Formula  Case  Theory  Remark  Bader charge on Ru in the ground state [e]  Bader atomic charge q(Ru) in the core-hole final state, hole charge counted [e]  Initial-state ΔBE(Ru 3d5/2) range across like atoms (max − min) [eV]
bare Ru(0001)  surface Ru atom (bonded to 9 Ru, and to Cl of the adsorbate; level with the adsorbate-free surface's top heavy atom; one of 9 alike) beside the adsorbed product of the step MoCl5 → MoCl4* + Cl*, coverage 0.99 per nm²  r2SCAN on r2SCAN+rVV10 geometries  the product may have lower forms  0.09  -0.20  0.17